Computed values

formula; space group; system; method; remark; ionization energy [eV]
SiC; -; P replacing Si in a sheet, 4.17% P; PBEsol; -; 3.22
Li₄UO₅(110) surface; I4/m; 14.2 Å film; PBEsol+SOC; -; 5.16
Rb₂AgNbS₄(010) surface; Fddd; 10.1 Å film; PBEsol; -; 4.87
thortveitite-type Sc₂Ge₂O₇(110) surface; -; 10.3 Å film; HSEsol; -; 8.52
RbGaPH(112̄0) surface; P3m1; 7.9 Å film; PBEsol; -; 3.71
P4N6O; Pnnm; (010) surface, 6.9 Å film; r2SCAN; -; 6.84
LaVO₄(100) surface; P4/nbm; 8.6 Å film; r2SCAN; -; 7.24
CoVO₄(001) surface; C2/m; 11.8 Å film; r²SCAN+rVV10; -; 6.24
CaCoF₄(001) surface; I4₁/a; 5.5 Å film; LDA; -; 5.37
K2NaNbSe4; -; (100) film, about 12 Å thick (on the ordered crystal's own axes), with Te for the outermost Se; LDA; -; 5.78
ScInN2; Pmma; (010) surface, 8.1 Å film; r2SCAN; -; 3.76
ordered GaTe₀.₃₇₅Se₀.₆₂₅; Cm; isolated sheet, 1 layer; r²SCAN+D3(BJ); doubtful; 5.78
KAgC₂(110) surface; P4/mmm; 14.9 Å film; WC; -; 5.28
ZrSi2O6; C2/c; (001) surface, 10.2 Å film; r²SCAN+rVV10; -; 6.90
ordered Rb₀.₅Na₂.₅As(010) surface; Immm; 13.4 Å film; PBEsol; -; 2.61
Cd₆S₂Se₃Te(101̄0) surface; P31m; 6.4 Å film; TM; -; 5.78